DFT results

- perovskite-type SrHfO3 in which 1 Sr are replaced by La and 1 Sr by K, per 8 formula units, Pm-symmetry configuration, lowest in energy of those found, stress σ = 0, pseudocubic directions with c ≥ b ≥ a: PBEsol on r²SCAN+rVV10 geometries (remark: not checked against measurements) mean Born effective charge Z*_aa of Sr 2.48 e, average Z*_bb(Sr) 2.48 e, average Born effective charge of Sr along the c axis 2.59 e, mean Born effective charge Z*_aa of La 3.99 e, average Z*_bb(La) 4.23 e, average Born effective charge of La along the c axis 3.86 e